Task: estimate the PBEsol result for tetragonal W₅Rh [P4/mmm, no. 123].
Answer: incompressibility 310 GPa

Q: What does MACE-MPA-0 (machine-learned potential) give for VTiSi4 [F222] (+3% biaxial strain in the (001) plane)?
A: The strain-induced change in total energy is 19.91 meV per atom and the average in-plane normal stress (+ tensile, − compressive) is 7.472 GPa.

Q: What does WC give for rock-salt CsH [Fm-3m]?
A: The calculated smallest direct gap is 2.120 eV.
In the lab, it shows a band gap of 4.4 eV (at zero pressure).

Q: What does PBEsol give for hexagonal Sc₃C₂Ge [P6₃/mmc, no. 194] (biaxial ε∥ = -2.25%, (112̄0) plane)?
A: The lattice constant a is 3.219 Å, the c-axis lattice parameter is 19.30 Å, the D_calc is 4.344 g/cm^3, the ⟨dNN⟩ is 2.342 Å, the d_min(Ge–first shell) is 2.940 Å and the longest Ge–neighbour distance in the first coordination sphere is 3.328 Å.

Task: estimate the HSE06 result for monoclinic Zr₅CrN₆ [C2/m, no. 12] (remark: not the ground state).
Answer: volume per atom 11 Å³/atom

Q: What does MACE-MPA-0 (machine-learned potential) give for tetragonal Ba₃Ni₂O₆ [I4/mmm, no. 139]?
A: The volume per atom is 16 Å³/atom.

Q: What does PBEsol give for tetragonal PtPdAgGa [P4mm, no. 99]?
A: The minimum optical phonon frequency ω_min at the Γ point (imaginary modes negative) is 82.79 1/cm.

Q: What does LDA give for tetragonal TiRhAgAl [I4̄m2, no. 119]?
A: The volume per atom is 15 Å³/atom.